Task: estimate the MACE-MPA-0 (machine-learned potential) result for hexagonal tungsten mononitride (WN) (P63mc) (P63mc symmetry prior to optimization) (remark: doubtful).
Answer: ΔEf -0.2 eV per atom
Measurements on WN (δ, WC-type, P-6m2) find a formation enthalpy of -24.5 kJ/mol (298 K).

Task: estimate the DFT-r2SCAN result for trigonal Tl3Al9N2 (P-3m1).
Answer: theoretical band-gap energy 0.0 eV

Task: estimate the DFT-HSE06 result for Ga3AlN3P (Imm2) (Cm order with 42% unlike pairs).
Answer: theoretical band-gap energy 0.3 eV

Q: What does r²SCANh+SOC give for tetragonal BiGa2Ir4Nb4Sb (I-4) (under +2.25% shear between [110] and [001])?
A: The theoretical band-gap energy is 1.1 eV.